With LAK on r²SCAN geometries, we obtain for an O atom (bonded to 2 Ga and 1 Zn; 2.78 Å from the defect) at interstitial H (charge -1; as a hydroxyl; nearest metals Zn at 2.5 Å, In at 2.7 Å, Zn at 2.7 Å, Ga at 3.0 Å and Zn at 3.2 Å) in underdense amorphous InGaZnO4 of density 5.24 g/cm³ (remark: such values missed their lab check; a learned potential made the glass; metals trap two of the electrons, and in HSE06 such forms are almost never as stable as charge +1; includes a lasting rearrangement of the glass) a ¹⁷O quadrupole coupling constant (C_Q) of 3.95 MHz.